Simulation summary

r2SCAN predicts that YRuIr2B [P4/mmm] has a plasma frequency of 4.38 eV, an RMS Fermi velocity of 5.82 ×10⁵ m/s, a ρλ of 15.3 ×10⁻¹⁶ Ω m², a lowest plasma frequency ω_p of 4.07 eV, a largest intraband plasma frequency of 4.95 eV and a best-axis ρλ of 12.3 ×10⁻¹⁶ Ω m².